Relaxed structures from a DFT study of these cases:
- solid Cr(C15H22)(CO)3 (C15H22 has SMILES Cc1ccc2c(c1)C(C)(C)CCCC2C); molecular crystal
- gaseous Cr(C15H22)(CO)3 (C15H22 has SMILES Cc1ccc2c(c1)C(C)(C)CCCC2C)

They can include metastable forms, forms that only their symmetry keeps from distorting, and reference structures, such as a clean host or a free molecule. Many lattices were held, and may come from another functional.

The crystal (Cr(C15H22)(CO)3), relaxed in rev-vdW-DF2 with the lattice free:
{"group": "P2_12_12_1", "cell": {"a": 9.167, "b": 10.08, "c": 17.46}, "sites": [["C", "4a", 0.001, 0.8395, 0.6066], ["C", "4a", 0.0194, 0.1284, 0.7104], ["C", "4a", 0.0253, 0.4275, 0.329], ["C", "4a", 0.0409, 0.1861, 0.6292], ["C", "4a", 0.0775, 0.0426, 0.5093], ["C", "4a", 0.0882, 0.915, 0.3835], ["C", "4a", 0.105, 0.3291, 0.6314], ["C", "4a", 0.1135, 0.6996, 0.9049], ["C", "4a", 0.1203, 0.7167, 0.1565], ["C", "4a", 0.1278, 0.9978, 0.0364], ["C", "4a", 0.1281, 0.8695, 0.161], ["C", "4a", 0.1388, 0.0995, 0.5774], ["C", "4a", 0.1579, 0.9692, 0.4548], ["C", "4a", 0.192, 0.0508, 0.9702], ["C", "4a", 0.2039, 0.7083, 0.5408], ["C", "4a", 0.2094, 0.9241, 0.0916], ["C", "4a", 0.2402, 0.3549, 0.6805], ["C", "4a", 0.247, 0.1645, 0.1656], ["Cr", "4a", 0.1821, 0.8797, 0.5721], ["H", "4a", 0.0129, 0.0185, 0.0466], ["H", "4a", 0.0169, 0.3945, 0.6528], ["H", "4a", 0.0256, 0.5368, 0.3281], ["H", "4a", 0.0302, 0.4028, 0.1092], ["H", "4a", 0.0307, 0.6841, 0.1943], ["H", "4a", 0.0392, 0.5518, 0.0007], ["H", "4a", 0.0433, 0.6998, 0.7551], ["H", "4a", 0.0437, 0.5356, 0.7926], ["H", "4a", 0.0716, 0.392, 0.2746], ["H", "4a", 0.0886, 0.6879, 0.0976], ["H", "4a", 0.0993, 0.3941, 0.3748], ["H", "4a", 0.1064, 0.9843, 0.3354], ["H", "4a", 0.1124, 0.748, 0.9615], ["H", "4a", 0.1211, 0.1076, 0.7413], ["H", "4a", 0.1263, 0.11, 0.931], ["H", "4a", 0.1265, 0.3608, 0.5718], ["H", "4a", 0.1361, 0.8186, 0.3677], ["H", "4a", 0.1684, 0.6028, 0.91], ["H", "4a", 0.1796, 0.7615, 0.8662], ["H", "4a", 0.1903, 0.8954, 0.2128], ["H", "4a", 0.2163, 0.3305, 0.7409], ["H", "4a", 0.2391, 0.537, 0.1795], ["O", "4a", 0.1174, 0.3169, 0.8705], ["O", "4a", 0.203, 0.1876, 0.2276], ["O", "4a", 0.2163, 0.5967, 0.5218]]}

A free molecule (18 C, 1 Cr, 22 H and 3 O atoms), relaxed in rev-vdW-DF2:
44
pbc="F F F"
H 2.74 -1.068 2.045
H 3.202 -2.512 1.122
H 1.818 -2.593 2.228
H -1.351 0.463 -3.631
H -1.443 1.713 -2.379
H -2.498 0.266 -2.289
H 1.019 0.187 -3.421
H 1.842 0.007 -1.861
H 0.983 1.509 -2.225
H -3.909 1.364 2.206
H -3.22 2.734 1.303
H -2.76 2.464 3.002
H 0.273 -3.59 -2.267
H 1.466 -2.299 -2.372
H -0.008 -3.16 0.192
H 1.639 -3.605 -0.274
H -0.78 -1.681 -3.231
H -1.51 -1.98 -1.65
H 2.094 -1.03 -0.39
H -1.155 0.596 3.606
H 0.662 -0.874 2.837
H -2.191 1.439 -0.472
O 0.659 3.521 3.428
O 0.089 3.926 -0.694
O 3.236 1.505 0.737
C 0.519 2.762 2.545
C 0.173 3.017 0.043
C 2.077 1.552 0.916
C 2.343 -1.943 1.509
C -1.491 0.627 -2.552
C 0.949 0.417 -2.345
C -2.995 1.963 2.053
C 0.551 -2.612 -1.837
C 0.883 -2.805 -0.36
C -0.583 -1.634 -2.145
C 1.444 -1.545 0.333
C -0.383 -0.131 -1.792
C -1.017 0.431 2.536
C 0.019 -0.412 2.092
C -1.577 0.886 0.236
C -1.861 1.085 1.607
C 0.307 -0.599 0.707
C -0.526 0.053 -0.265
Cr 0.269 1.584 1.17

A free molecule (18 C, 1 Cr, 22 H and 3 O atoms), relaxed in rev-vdW-DF2:
44
pbc="F F F"
H 1.564 -3.132 0.738
H 0.584 -3.584 2.147
H 1.905 -2.42 2.345
H -3.358 1.978 -0.234
H -2.121 1.988 -1.501
H -1.84 2.858 0.041
H -2.368 -0.439 -1.548
H -3.548 -0.409 -0.21
H -2.148 -1.495 -0.146
H 2.809 3.613 -1.021
H 1.799 3.22 -2.434
H 3.402 2.466 -2.245
H -2.257 -0.259 3.598
H -2.57 -1.28 2.198
H 0.21 -0.349 3.142
H -0.523 -1.933 3.428
H -3.044 1.129 1.828
H -1.361 1.552 2.159
H -0.73 -2.091 0.823
H 3.743 0.605 -0.555
H 2.691 -1.201 0.744
H -0.114 2.37 -1.209
O 0.173 -3.141 -1.852
O 3.268 -0.879 -3.62
O -0.687 0.408 -3.929
C 0.545 -2.031 -1.776
C 2.419 -0.663 -2.841
C 0.017 0.123 -3.033
C 1.106 -2.747 1.661
C -2.273 1.952 -0.412
C -2.476 -0.497 -0.455
C 2.506 2.801 -1.704
C -1.888 -0.503 2.587
C -0.485 -1.094 2.711
C -2.008 0.76 1.735
C 0.096 -1.628 1.385
C -1.704 0.661 0.212
C 2.665 0.628 -0.383
C 2.06 -0.401 0.364
C 0.486 1.597 -0.733
C 1.885 1.672 -0.932
C 0.648 -0.476 0.55
C -0.177 0.567 0.005
Cr 1.102 -0.298 -1.628

A free molecule (18 C, 1 Cr, 22 H and 3 O atoms), relaxed in rev-vdW-DF2:
44
pbc="F F F"
H 3.164 1.574 0.038
H 2.858 2.778 1.31
H 2.289 3.09 -0.339
H -3.015 -1.336 2.133
H -2.208 -2.291 0.878
H -3.256 -0.91 0.425
H -1 -0.952 3.334
H 0.495 -0.354 2.594
H -0.131 -1.941 2.129
H -1.975 -1.136 -4.06
H -1.375 -2.618 -3.279
H -0.342 -1.742 -4.436
H -1.589 2.974 2.594
H -0.449 1.748 3.139
H -0.416 3.128 0.385
H 0.627 3.497 1.765
H -2.669 0.861 2.46
H -2.452 1.468 0.816
H 1.33 0.978 1.658
H 0.971 0.246 -3.692
H 1.832 1.59 -1.811
H -1.799 -1.674 -1.034
O 3.582 -1.779 -2.736
O 0.564 -4.162 -1.001
O 2.889 -1.474 1.333
C 2.629 -1.566 -2.088
C 0.806 -3.015 -1.027
C 2.196 -1.388 0.39
C 2.429 2.3 0.417
C -2.515 -1.271 1.155
C -0.425 -0.914 2.395
C -1.08 -1.619 -3.631
C -0.965 2.135 2.241
C 0.078 2.679 1.268
C -1.905 1.063 1.689
C 1.106 1.628 0.799
C -1.309 -0.317 1.281
C 0.513 0.14 -2.707
C 1.001 0.914 -1.625
C -1.031 -0.918 -1.186
C -0.524 -0.789 -2.51
C 0.51 0.76 -0.302
C -0.577 -0.165 -0.071
Cr 1.138 -1.219 -1.089
